First-principles data

Zn2PdHf (#216) | HSE | volume: 16.1 Å³ per atom
InGaAl2P4 (Amm2) | optPBE-vdW | volume: 22.3 Å³ per atom
CuMo4Nb3 (#139) | r²SCAN | formation energy: 0.14 eV per atom
ZnCuPt2 (#123) | HSE | elastic Debye temperature: 287.0 K
W2B (I4/mcm), +1.5% uniaxial strain along [100] | PET-OMAD-S (machine-learned potential) | lowest optical phonon at the zone centre (negative if imaginary): 17.58 cm⁻¹
YLa2C3O9F3 (#38) | r2SCAN+D3(BJ)-ATM | volume: 11.8 Å³ per atom
hexagonal BaBr2 (P-62m), +1.5% uniaxial strain along [1-100] | HSE | calculated band gap: 4.95 eV
Sr3Ga2S6 (I4/mmm) | SevenNet-0 (machine-learned potential) | formation energy: -1.39 eV per atom
SnTi2ZrS8 (#10) | HSE12s | calculated band gap: 0.75 eV
ThCr2Si2-type Ni2LaAs2, (001) in-plane biaxial strain of +1.5% | GGA-PBEsol | volume: 16.9 Å³ per atom
Ag3Zr (#194) | optB86b-vdW | formation energy: 0.01 eV per atom
In2Au2Sb (#164), -4.5% strain along [11-20], no Poisson relaxation | HSE | lowest optical phonon at the zone centre (negative if imaginary): 55.30 cm⁻¹